Simulation summary

We ran PET-OMAD-S (machine-learned potential) on Ga₂Al₃NP₄ in Cm, no. 8 (-0.5% biaxial strain in the (100) plane) and found that its energy relative to the unstrained cell is 0.553 meV/atom and its mean in-plane stress, positive in tension is -0.951 GPa.
When HfZr3O8 in Amm2 is calculated with DFT (PBEsol), the volume is 11 Å³/atom.
When Lu₃TaO₇ in Cmmm, no. 65 is calculated with DFT (PBE), the theoretical band gap is 3.2 eV.
We ran MEAM (force field) on rock-salt TiN (+0.5% uniaxial strain along [110]) and found that its energy relative to the unstrained cell is 0.361 meV/atom and its uniaxial stress, positive in tension is 2.417 GPa.
We ran DFT (PBEsol) on L10 PtPd (-1% biaxial strain in the (001) plane) and found that its density of states within about 0.2 eV of the Fermi level is 1.823 states/eV per atom, its energy relative to the unstrained cell is 2.337 meV/atom and its mean in-plane stress, positive in tension is -2.348 GPa.
When In2SeS in R3m is calculated with SevenNet-l3i5+D3(BJ) (machine-learned potential), the elastic constant C44 is 8.03 GPa and the Poisson's ratio (Hill average) is 0.328.
We ran DFT (PBEsol) on CdFeO2 in P4/mmm and found that its volume is 11 Å³/atom.
When TiSiO₄ in R-3m, no. 166 (at 4 GPa) is calculated with rigid-ion Morse (force field), the volume is 19 Å³/atom.
When In₄Ga₂As₃Sb₃ in Amm2, no. 38 (+2.25% shear strain between [100] and [010]) is calculated with DFT (PBEsol), the density of states within about 0.4 eV of the Fermi level is 0.316 states/eV per atom, the energy relative to the unstrained cell is 1.229 meV/atom and the shear stress is 0.742 GPa.
When TiSi₂O₆ in C222, no. 21 (+2.4% biaxial strain in the (100) plane) is calculated with hybrid DFT (HSE06), the theoretical smallest direct gap is 5.870 eV.
We ran PBE+U on NiCrF₅ in C2/c, no. 15 and found that its lattice constant a is 7.404 Å, its lattice constant b is 7.510 Å, its lattice constant c is 7.243 Å and its β of the conventional cell is 119.7 °.
When InCuO in Aem2, no. 39 is calculated with DFT (PBE), the longest distance from In to its first shell of neighbours is 2.600 Å.